Simulation summary

DD-RSH-CAM run on rhombohedral BaTiO3 [R3m], point defect Si_{O} finished: (4+/2+) defect level above the top of the valence band = 4.06 eV, (4+/2+) defect level below the bottom of the conduction band = 1.13 eV, (2+/0) defect level above the top of the valence band = 4.38 eV, (2+/0) defect level below the bottom of the conduction band = 0.81 eV